Simulation summary

Mg₂GeSiO₆ [Cc] | DFT (LDA) (remark: doubtful: it includes the strain energy of another functional's geometry) | formation enthalpy: -2.77 eV atom⁻¹
CuMg₇O₈ [P4/mmm], neutral vacant Mg site (Va_{Mg}) (site 3 of 4), 32 atoms per supercell, pure elements as reference | DFT-HSE06 (remark: doubtful: it includes the strain energy of another functional's geometry) | defect formation energy: 6.90 eV
Co₃IrRu [Imm2] | SevenNet-0 (machine-learned potential) | V/N: 12.1 A^3/atom
Ga₂B₅P₆Sb [R3m], neutral vacant Ga site (Va_{Ga}) (4-fold site), 42 atoms per supercell, pure elements as reference | DFT-PBEsol | defect formation energy: 1.43 eV
HgCd₂Te₃ [Pmn2₁], (100)-oriented surface, 6.9 Å slab | GAM | CBM depth below vacuum: 3.86 eV
Ni₄PtFe₃ [R-3m], neutral Ni-on-Fe antisite (Ni_{Fe}), supercell size: 32 atoms | DFT-r2SCAN | electronic DOS in a window of about ±0.4 eV centered on the Fermi energy: 0.787 states/eV per atom | spin polarization near E_F: -66.65 % | cell spin magnetic moment: 46.93 μB | largest atomic spin magnetic moment: 3.108 μB
Ga₂LaSr [P2₁/m] | DFT-PBEsol (remark: without LO-TO splitting) | highest-frequency Γ mode without LO–TO splitting: 187 cm⁻¹
Sn₂TeS₆ [P-31m], isolated sheet, 1-layer-thick film | HSE06+D3 | calculated VBM–CBM gap: 1.79 eV
SiGe₂N₄ [P2₁/m], (010)-oriented surface, 6.0 Å slab | DFT-r2SCAN | CBM depth below vacuum: 4.64 eV
SrAg2InGa [Imm2], (010) surface, 8.9 Å film | PET-OMat-S (machine-learned potential) | γ_surf: 0.64 J m⁻²
CuNaK₂F₆ elpasolite | DFT-PBEsol (remark: not the ground state) | a: 8.241 Å | calculated density: 3.308 g/cm³ | avg. NN distance r_NN: 2.140 Å | mean K–neighbor distance (12 nearest neighbors): 2.918 Å [experimental value: a = 8.203 Å (cubic elpasolite)]
AuIrTi [C2/m] | DFT-HSE06 | calculated VBM–CBM gap: 0.00 eV